Task: estimate the DFT-HSE06 result for CuNiO₂ (copper nickel oxide) in No. 115 (2/2 superlattice).
Answer: cell volume per atom 10.2 Å³/atom

Task: estimate the DFT-r2SCAN result for the Zn-Ga-Mg-Al compound Zn₄Ga₂MgAl in No. 12 (1/1 superlattice).
Answer: calculated band gap 0.00 eV

Q: What does DFT (LDA) give for Ti₂Si (titanium silicide) in No. 129?
A: The electronic density of states near the Fermi level (within about 0.4 eV) is 0.844 states/eV per atom.

Q: What does DFT (LDA) give for the Ag-Pt compound Ag₃Pt in No. 221 (remark: doubtful: it includes the strain energy of another functional's geometry)?
A: The formation energy per atom is 0.05 eV/atom.

Task: estimate the DFT (LDA) result for a 2D form of BSe (bilayer, 0° twist, Se atop Se).
Answer: E_vac − E_CBM 3.39 eV

Task: estimate the MS1 result for the Zr-Fe-Zn compound Zr₂FeZn in No. 123.
Answer: cell volume per atom 17.5 Å³/atom

Q: What does r2SCAN+D3(BJ) give for TaWS4 in R3m (2 + 2 superlattice)?
A: The formation energy per atom is -1.12 eV/atom.

Task: estimate the DFT-r2SCAN result for MgCdTeSe in No. 8 (4/4 superlattice).
Answer: mean Se–neighbor distance (6 nearest neighbors) 2.844 Å and mean Te–neighbor distance (6 nearest neighbors) 2.982 Å

Q: What does GW (G0W0@r2SCAN) give for Mg2SnGeO6 in Amm2 (2 + 2 superlattice)?
A: The reflectance R at λ = 589 nm is 8.723 %, the n at 589 nm is 1.838, the k (589 nm) is 0.000, the n at 193 nm is 2.089 and the k (193 nm) is 0.226.

Q: What does DFT (LDA) give for the Ti-Co compound Ti₄Co in No. 87 (remark: doubtful: it includes the strain energy of another functional's geometry)?
A: The formation energy per atom is -0.17 eV/atom.

Q: What does DFT (LDA) give for the Cd-Ti-Ga compound CdTiGa₂ in No. 123?
A: The electronic density of states near the Fermi level (within about 0.4 eV) is 0.407 states/eV per atom, the G_VRH is 59.52 GPa, the Hill-averaged Young's modulus is 152.2 GPa, the elastic stiffness coefficient c11 is 185.8 GPa, the elastic stiffness coefficient c12 is 80.39 GPa and the elastic stiffness coefficient c13 is 73.96 GPa.

Q: What does DFT-r2SCAN give for SrCaAg₂AsP in No. 164 (2/2 superlattice)?
A: The calculated density is 5.443 g cm⁻³, the average nearest-neighbor distance is 2.784 Å, the unit-cell parameter a is 4.434 Å, the unit-cell parameter c is 16.10 Å, the mean As–neighbor distance (3 nearest neighbors) is 2.561 Å and the mean P–neighbor distance (3 nearest neighbors) is 2.561 Å.

Q: What does DFT-PBEsol give for AlB2-type CaSi₂?
A: The electronic density of states near the Fermi level (within about 0.4 eV) is 0.484 states/eV per atom, the elastic stiffness coefficient c11 is 81.97 GPa, the elastic stiffness coefficient c12 is 98.58 GPa, the elastic stiffness coefficient c13 is 30.64 GPa, the elastic stiffness coefficient c33 is 81.60 GPa and the elastic stiffness coefficient c44 is 44.46 GPa.

Q: What does N12 give for the Ta-Nb-Co compound TaNb₃Co₄ in No. 107?
A: The electronic density of states near the Fermi level (within about 0.4 eV) is 1.169 states/eV per atom.

Task: estimate the DFT-HSE06 result for the Fe-Co-Ga compound FeCo₂Ga in No. 225.
Answer: electronic density of states near the Fermi level (within about 0.4 eV) 0.528 states/eV per atom, degree of spin polarisation around EF -52.53 % and maximum local spin moment 3.089 Bohr magnetons

Q: What does DFT-r2SCAN give for the Ag-Au-In-Bi compound AgAu₂InBi₂ in No. 115?
A: The formation energy per atom is -0.03 eV/atom.

Q: What does PET-OMat-S (machine-learned potential) give for Hf4Co2NiPd in Pmm2 (2 + 2 superlattice)?
A: The cell volume per atom is 16.7 Å³/atom.

Task: estimate the DFT-HSE06 result for YBiO₄ (yttrium bismuth oxide) in No. 15.
Answer: formation energy per atom -2.02 eV/atom

Task: estimate the PBEsol+DMFT result for the Mn-Fe-Ir-Co compound MnFeIr₄Co₂ in No. 47 (2/2 superlattice) (remark: not the ground state).
Answer: maximum long-time d-shell magnetic moment in the paramagnetic phase 2.031 Bohr magnetons and largest instantaneous d-shell magnetic moment 2.741 Bohr magnetons

Task: estimate the DFT-PBEsol result for Hf₃N (hafnium nitride) in No. 167.
Answer: electronic density of states near the Fermi level (within about 0.4 eV) 0.661 states/eV per atom

Q: What does DFT-PBEsol give for MnCo₂Ge (manganese cobalt germanide) in No. 225?
A: The cell volume per atom is 11.3 Å³/atom.

Q: What does MACE-MPA-0 (machine-learned potential) give for LaFeGe (lanthanum iron germanide) in No. 129?
A: The G_VRH is 28.02 GPa, the Hill-averaged Young's modulus is 70.54 GPa, the elastic stiffness coefficient c11 is 106.1 GPa, the elastic stiffness coefficient c12 is 17.67 GPa, the elastic stiffness coefficient c13 is 34.02 GPa and the elastic stiffness coefficient c33 is 61.67 GPa.

Task: estimate the DFT-PBEsol result for TaPt2 in Cmcm.
Answer: electronic density of states near the Fermi level (within about 0.4 eV) 0.475 states/eV per atom

Task: estimate the DFT-r2SCAN result for Pb₂Si₅Ge₅ in No. 6 (1/1 superlattice).
Answer: calculated density 5.280 g cm⁻³, average nearest-neighbor distance 2.442 Å, unit-cell parameter a 7.101 Å, cell parameter along the b axis 4.074 Å, unit-cell parameter c 9.980 Å and β angle of the conventional unit cell 90.32 deg